We ran hybrid DFT (HSE06) on Ru on the Hf site in monoclinic HfO2 (space group P21/c) (N↑ − N↓ equivalent to 1 μB at q = -1 and 0 μB at q = -2) (remark: the host also self-traps holes; such energies were too low in their lab check) and found that its vertical optical emission energy, defect to valence band, charge -2 before capture is 3.17 eV and its vertical excitation energy from the VBM to the defect level, initial charge state -1 is 5.03 eV.